DFT results

r2SCAN meta-GGA run on AlPd₂Mg₂ (space group Immm) finished: absorption cross section per unit volume of a small sphere in water from 400 to 700 nm = 23 μm²/μm³, absorption cross section per unit volume of a small sphere in water from 700 to 1350 nm = 5.5 μm²/μm³
r2SCAN meta-GGA run on Ga₃Ru₂Ca (space group Cmcm) finished: L* = 76, a* = 3, b* = 15, chroma (C*_ab) = 15